DFT results

| compound | symmetry | case | theory | result |
|---|---|---|---|---|
| KTaN₂ (110) surface | I4̄2d | film 8.2 angstroms in thickness | PET-MAD-S 1.6 (machine-learned potential) | surface energy 1.77 J/m² |
| TaFe₄Zn | F4̄3m | neutral vacant zinc site (Va_{Zn}), 24-atom simulation cell, with respect to the elemental phases | SevenNet-0 (machine-learned potential) | formation energy 1.85 eV |